First-principles data

Formula	Symmetry	Functional	Result
Al5Ga5C6P2	P3m1, no. 156	GGA-PBEsol	mass density 4.211 g/cc; average nearest-neighbor distance 2.055 Å; a-axis length 3.441 Å; unit-cell parameter c 23.75 Å; average distance from the P site to its 4 nearest neighbors 2.276 Å
BiLi4H4	I4/m, no. 87	GGA-PBEsol	mass density 4.095 g/cc; a-axis length 7.262 Å; average distance from the Bi site to its 4 nearest neighbors 2.716 Å